{"compound": "lead titanium tin oxide Pb₃Ti₂SnO₉", "space_group": "P4/mmm", "system": "under 3 GPa", "method": "r2SCAN meta-GGA", "unit cell dimension a [Å]": 3.974, "lattice parameter c [Å]": 11.87, "density [g/cm^3]": 8.680, "mean nearest-neighbour (NN) spacing [Å]": 2.123}
{"compound": "ZrTaN2", "space_group": "P-6m2", "system": "at 2 GPa", "method": "DFT (PBEsol)", "unit cell dimension a [Å]": 3.030, "lattice parameter c [Å]": 5.521, "density [g/cm^3]": 11.35, "mean nearest-neighbour (NN) spacing [Å]": 2.208, "⟨dNN⟩ (Zr site, 6-fold coordination) [Å]": 2.271}
{"compound": "intermetallic CoNi₃Al₄", "space_group": "P4/mmm", "system": "-0.75% (001) biaxial strain", "method": "DFT (PBEsol)", "unit cell dimension a [Å]": 4.009, "lattice parameter c [Å]": 5.763, "density [g/cm^3]": 6.149, "mean nearest-neighbour (NN) spacing [Å]": 2.465, "shortest Co–X distance (X in the first shell) [Å]": 2.462, "maximum first-shell bond length around cobalt [Å]": 2.462}
{"compound": "GeSSe", "space_group": "P3m1", "method": "PBE+D3(BJ)", "unit cell dimension a [Å]": 3.502, "lattice parameter c [Å]": 11.74, "density [g/cm^3]": 4.891, "mean nearest-neighbour (NN) spacing [Å]": 2.495, "shortest S–X distance (X in the first shell) [Å]": 2.445, "maximum first-shell bond length around sulfur [Å]": 2.447, "experiment": "GeSSe (α): density = 4 g/cm³"}
{"compound": "lanthanum yttrium manganese oxide La₃YMn₂O₈", "space_group": "P4mm", "method": "PBE+U", "unit cell dimension a [Å]": 4.110, "lattice parameter c [Å]": 12.19}
{"compound": "alpha-magnesium antimonide", "method": "r2SCAN meta-GGA", "unit cell dimension a [Å]": 4.568, "lattice parameter c [Å]": 7.244, "density [g/cm^3]": 4.014, "mean nearest-neighbour (NN) spacing [Å]": 2.879, "shortest Sb–X distance (X in the first shell) [Å]": 2.819, "maximum first-shell bond length around antimony [Å]": 3.115, "experiment": "a = 4.57, c = 7.22 Å, density = 3.99 g/cm³ (hexagonal, 298 K)"}
{"compound": "chromium molybdenum nitride CrMoN₂", "space_group": "P3m1", "system": "uniaxial [1-100] strain of -3%", "method": "DFT (PBE)", "unit cell dimension a [Å]": 5.501, "lattice parameter c [Å]": 5.435, "density [g/cm^3]": 8.054, "mean nearest-neighbour (NN) spacing [Å]": 2.043, "shortest Mo–X distance (X in the first shell) [Å]": 2.046, "maximum first-shell bond length around molybdenum [Å]": 2.184}
{"compound": "sodium lithium fluoride Na₅LiF₆", "space_group": "C2/m", "system": "uniaxial [100] strain of -0.5%", "method": "DFT (PBE)", "unit cell dimension a [Å]": 16.83, "lattice parameter b [Å]": 3.258, "lattice parameter c [Å]": 5.646, "density [g/cm^3]": 2.681, "mean nearest-neighbour (NN) spacing [Å]": 2.258, "shortest F–X distance (X in the first shell) [Å]": 2.186}
{"compound": "intermetallic CuAl₄", "space_group": "Ccce", "system": "under 2.5 GPa", "method": "DFT (PBEsol)", "unit cell dimension a [Å]": 5.465, "lattice parameter b [Å]": 10.76, "lattice parameter c [Å]": 5.460, "density [g/cm^3]": 3.546, "mean nearest-neighbour (NN) spacing [Å]": 2.421, "shortest Al–X distance (X in the first shell) [Å]": 2.421}
{"compound": "HgCdSeTe", "space_group": "P3m1", "system": "uniaxial [0001] strain of -0.5%", "method": "DFT (PBEsol)", "unit cell dimension a [Å]": 4.468, "lattice parameter c [Å]": 7.264, "density [g/cm^3]": 6.870, "mean nearest-neighbour (NN) spacing [Å]": 2.697, "shortest Hg–X distance (X in the first shell) [Å]": 2.661, "maximum first-shell bond length around mercury [Å]": 2.780}
{"compound": "W2Mo2GeSi7", "space_group": "P4mm", "system": "+2.4% biaxial strain in the (001) plane", "method": "r2SCAN meta-GGA", "unit cell dimension a [Å]": 3.301, "lattice parameter c [Å]": 15.60, "density [g/cm^3]": 8.097, "mean nearest-neighbour (NN) spacing [Å]": 2.569, "shortest Ge–X distance (X in the first shell) [Å]": 2.606, "maximum first-shell bond length around germanium [Å]": 2.722}
{"compound": "intermetallic Mg₂AuIn", "space_group": "Pmm2", "system": "-1% (010) biaxial strain", "method": "DFT (PBE)", "unit cell dimension a [Å]": 3.427, "lattice parameter b [Å]": 4.545, "lattice parameter c [Å]": 5.358, "density [g/cm^3]": 7.172, "mean nearest-neighbour (NN) spacing [Å]": 2.922, "shortest In–X distance (X in the first shell) [Å]": 2.983}
{"compound": "NiK₂S₂O₆", "space_group": "R-3m", "method": "PBE+U", "unit cell dimension a [Å]": 5.354, "lattice parameter c [Å]": 18.62}
{"compound": "Bi2Te2S", "space_group": "R3m", "method": "PBE+D3(BJ)", "unit cell dimension a [Å]": 4.265, "lattice parameter c [Å]": 29.11, "density [g/cm^3]": 7.663, "mean nearest-neighbour (NN) spacing [Å]": 2.970, "experiment": "Bi2Te2S (tetradymite, R-3m): density = 7.237 g/cm³ (natural mineral)"}
{"compound": "cadmium magnesium telluride CdMgTe₂", "space_group": "P3m1", "system": "+0.8% (0001) biaxial strain", "method": "DFT (PBEsol)", "unit cell dimension a [Å]": 4.612, "lattice parameter c [Å]": 7.413, "density [g/cm^3]": 4.766, "mean nearest-neighbour (NN) spacing [Å]": 2.803, "shortest Mg–X distance (X in the first shell) [Å]": 2.797, "maximum first-shell bond length around magnesium [Å]": 2.800}
{"compound": "wurtzite AlAs", "space_group": "P63mc", "system": "+1% biaxial strain in the (0001) plane", "method": "DFT (PBE)", "unit cell dimension a [Å]": 4.084, "lattice parameter c [Å]": 6.618, "density [g/cm^3]": 3.540, "mean nearest-neighbour (NN) spacing [Å]": 2.492, "shortest As–X distance (X in the first shell) [Å]": 2.492, "maximum first-shell bond length around arsenic [Å]": 2.496, "experiment": "unstrained AlAs (phase not stated): density = 3760 kg/m³ (4 K)"}
{"compound": "strontium tin silicide SrSnSi₂", "space_group": "P4/mmm", "system": "under 0.5 GPa", "method": "r2SCAN meta-GGA", "unit cell dimension a [Å]": 4.578, "lattice parameter c [Å]": 4.351, "density [g/cm^3]": 4.780, "mean nearest-neighbour (NN) spacing [Å]": 3.158}
{"compound": "8H-silicon carbide", "system": "uniaxial [11-20] strain of +1.5%", "method": "DFT (PBE)", "unit cell dimension a [Å]": 3.100, "lattice parameter c [Å]": 20.22, "density [g/cm^3]": 3.138, "mean nearest-neighbour (NN) spacing [Å]": 1.896, "shortest Si–X distance (X in the first shell) [Å]": 1.896, "maximum first-shell bond length around silicon [Å]": 1.909, "experiment": "unstrained SiC (8H1 (ccch stacking), P63mc): a = 3.079, c = 20.147 Å; unstrained SiC (phase not stated): density = 3200 kg/m³ (filament)"}
{"compound": "intermetallic TaNb₃Co₈", "space_group": "R3m", "method": "DFT (PBE)", "unit cell dimension a [Å]": 4.752, "lattice parameter c [Å]": 23.27, "density [g/cm^3]": 10.19, "mean nearest-neighbour (NN) spacing [Å]": 2.499, "shortest Ta–X distance (X in the first shell) [Å]": 2.764, "maximum first-shell bond length around tantalum [Å]": 2.934}
{"compound": "Pt₂TeSe₃", "space_group": "P2/m", "system": "+2% (001) biaxial strain", "method": "r²SCAN+D3(BJ)", "unit cell dimension a [Å]": 6.735, "lattice parameter b [Å]": 3.891, "lattice parameter c [Å]": 10.00, "density [g/cm^3]": 9.565, "mean nearest-neighbour (NN) spacing [Å]": 2.562, "shortest Pt–X distance (X in the first shell) [Å]": 2.524}
{"compound": "Ge₂C₃", "space_group": "R-3m", "system": "under 1.5 GPa", "method": "rVV10", "unit cell dimension a [Å]": 2.896, "lattice parameter c [Å]": 47.18, "density [g/cm^3]": 5.272, "mean nearest-neighbour (NN) spacing [Å]": 1.788, "shortest Ge–X distance (X in the first shell) [Å]": 1.927, "maximum first-shell bond length around germanium [Å]": 2.545}
{"compound": "erbium praseodymium iron silicide Er₃PrFe₁₄Si₆", "space_group": "P6/mmm", "method": "DFT (PBE)", "unit cell dimension a [Å]": 5.135, "lattice parameter c [Å]": 15.01}
{"compound": "Li8HfO6", "space_group": "R-3", "system": "at 2.5 GPa", "method": "r2SCAN meta-GGA", "unit cell dimension a [Å]": 5.399, "lattice parameter c [Å]": 15.21, "density [g/cm^3]": 4.280, "mean nearest-neighbour (NN) spacing [Å]": 1.910, "⟨dNN⟩ (Hf site, 6-fold coordination) [Å]": 2.087}
{"compound": "stannite-type CZTS", "system": "uniaxial [001] strain of -0.8%", "method": "r2SCAN meta-GGA", "unit cell dimension a [Å]": 5.419, "lattice parameter c [Å]": 10.77, "density [g/cm^3]": 4.615, "mean nearest-neighbour (NN) spacing [Å]": 2.318, "shortest S–X distance (X in the first shell) [Å]": 2.294, "maximum first-shell bond length around sulfur [Å]": 2.437, "experiment": "unstrained Cu2ZnSnS4 (kesterite, I-42m): a = 5.427, c = 10.848 Å (powder, X-ray diffraction), density = 4.567 g/cm³ (powder, X-ray density, X-ray diffraction)"}
{"compound": "MnCaSSe", "space_group": "Cm", "system": "uniaxial [100] strain of -0.8%", "method": "DFT (PBEsol)", "unit cell dimension a [Å]": 6.714, "lattice parameter b [Å]": 3.888, "lattice parameter c [Å]": 6.681, "density [g/cm^3]": 4.171, "mean nearest-neighbour (NN) spacing [Å]": 2.667, "shortest Se–X distance (X in the first shell) [Å]": 2.675}
{"compound": "intermetallic Fe₇Co", "space_group": "Im-3m", "method": "DFT (PBEsol)", "unit cell dimension a [Å]": 5.592, "density [g/cm^3]": 8.544, "mean nearest-neighbour (NN) spacing [Å]": 2.421, "shortest Co–X distance (X in the first shell) [Å]": 2.421, "maximum first-shell bond length around cobalt [Å]": 2.421}
{"compound": "gallium aluminum oxide Ga₃AlO₆", "space_group": "Cm", "system": "+1.6% (001) biaxial strain", "method": "DFT (PBEsol)", "unit cell dimension a [Å]": 12.39, "lattice parameter b [Å]": 3.073, "lattice parameter c [Å]": 5.720, "density [g/cm^3]": 5.214, "mean nearest-neighbour (NN) spacing [Å]": 1.844, "shortest Ga–X distance (X in the first shell) [Å]": 1.829}
{"compound": "Sn3STe2", "space_group": "P-3m1", "system": "-1% uniaxial strain along [0001]", "method": "DFT (PBEsol)", "unit cell dimension a [Å]": 4.342, "lattice parameter c [Å]": 10.39, "density [g/cm^3]": 6.299, "mean nearest-neighbour (NN) spacing [Å]": 3.014, "shortest Sn–X distance (X in the first shell) [Å]": 2.905, "maximum first-shell bond length around tin [Å]": 3.125}
{"compound": "strontium lutetium chromium oxide Sr₂LuCr₃O₈", "space_group": "P4/mmm", "method": "PBE+U", "unit cell dimension a [Å]": 3.889, "lattice parameter c [Å]": 11.63}
{"compound": "GaIn₃Se₃S", "space_group": "P3m1", "system": "under 2 GPa", "method": "PBE+D3(BJ)", "unit cell dimension a [Å]": 3.872, "lattice parameter c [Å]": 15.83, "density [g/cm^3]": 5.520, "mean nearest-neighbour (NN) spacing [Å]": 2.562, "shortest Se–X distance (X in the first shell) [Å]": 2.499, "maximum first-shell bond length around selenium [Å]": 2.619}
{"compound": "intermetallic NiPt", "space_group": "P3m1", "system": "+0.8% (11-20) biaxial strain", "method": "DFT (PBE)", "unit cell dimension a [Å]": 2.719, "lattice parameter c [Å]": 12.96, "density [g/cm^3]": 15.35, "mean nearest-neighbour (NN) spacing [Å]": 2.583, "shortest Ni–X distance (X in the first shell) [Å]": 2.466, "maximum first-shell bond length around nickel [Å]": 2.719}
{"compound": "hafnium tin oxide HfSnO₄", "space_group": "P-4m2", "system": "under 20 GPa", "method": "DFT (PBEsol)", "unit cell dimension a [Å]": 3.479, "lattice parameter c [Å]": 5.086, "density [g/cm^3]": 9.746, "mean nearest-neighbour (NN) spacing [Å]": 2.013, "shortest O–X distance (X in the first shell) [Å]": 2.007, "maximum first-shell bond length around oxygen [Å]": 2.019}